Calculated properties

| Crystal | Space group | System | Functional | Remark | Result |
|---|---|---|---|---|---|
| reaction [Mo(OH)4(H2O)2] + Cl⁻ + H⁺ ⇌ [MoCl(OH)3(H2O)2] + H2O in aqueous solution | - | - | PBE0-D3(BJ)/SMD//B3LYP-D4 with no outer waters and a literature proton hydration energy | not checked against measurements, and ωB97M-V/SMD's mean absolute error on binding constants is 8.1 log units | logarithmic equilibrium constant log K at 25 °C 15.6 |
| SnNi2Lu6 | Immm | r2SCAN structure, axes a < b < c | DFT-PBEsol | - | G/A (ballistic) across (001) 0.190 ×10¹⁵ S/m²; G/A (ballistic) across (100) 0.221 ×10¹⁵ S/m²; G/A (ballistic) across (010) 0.198 ×10¹⁵ S/m²; G/A (ballistic) across (110) 0.210 ×10¹⁵ S/m²; G/A (ballistic) across (101) 0.210 ×10¹⁵ S/m²; G/A (ballistic) across (011) 0.194 ×10¹⁵ S/m² |
| bare InP(110) | - | Ga atom (in C2H6Ga; bonded to 2 C, and to P of the surface) of reacted GaMe3 (split into C2H6Ga (on P) and CH3 (on In)), coverage 0.68 per nm² | r2SCAN+rVV10 | other products may be lower | Ga-C bond distance 1.96 angstrom; Ga–P bond length to the surface 2.31 angstrom; perpendicular height above the outermost heavy atom of the adsorbate-free substrate 1.1 angstrom |
| InGaZnO4 (amorphous, low density, 4.75 g/cm³) | - | Zn atom (bonded to 4 O at 1.91 to 2.11 Å), defect-free, quenched sample 7 | r2SCAN with semicore states | such values missed their lab check; a learned potential made the glass | C_Q (e²qQ/h) of ⁶⁷Zn 21.6 MHz |